First-principles data

Crystal	Case	Functional	Ionization potential (IP) [eV]
CdI2	neutral Cd vacancy in a sheet, 36-atom cell	r2SCAN	6.7